## YPd9Bi2 (space group P4/mmm)
r2SCAN results
remark: metallic, and in good metals electrons carry most of the heat
B/G ratio: 2.97
longitudinal wave velocity: 4.15 km s⁻¹
S-wave velocity V_S: 2.00 km s⁻¹
average elastic wave velocity v_m: 2.25 km s⁻¹
Debye characteristic temperature: 260 K
κ_L,min: 0.68 W/mK